DFT results

| compound | symmetry | system | functional | remark | result |
|---|---|---|---|---|---|
| MgIn3Ga2O8 | No. 44 | - | BLYP | doubtful: it includes the strain energy of another functional's geometry | energy of mixing ΔE_mix (reference states: MgGa5O8 and MgIn5O8, both in space group F-43m) 22.99 meV per atom |
| MgIn2SnO6 | No. 146 | +1% uniaxial strain along [1-100], other dimensions held | r2SCAN meta-GGA | - | static dielectric constant 11.5 |